Task: estimate the HSE06 ΔSCF on r2SCAN+rVV10 geometries result for a surface Si atom (bonded to O and 2 Si, and to C of the adsorbate; 1.4 Å below the adsorbate-free surface's top heavy atom) beside reacted 3-hexyne (inserted into a surface Si-Si bond) on (OH + H)/Si(100)-(2×1) (one pair per dimer, all OH on one side of the row) (coverage 0.85 per nm²) (remark: other products may be lower).
Answer: Si 2p3/2 core-electron binding energy (CEBE) from the adsorbate-free substrate's vacuum level on a scale anchored to one measured line 104.80 eV and XPS chemical shift of Si 2p3/2 from the substrate component 1.11 eV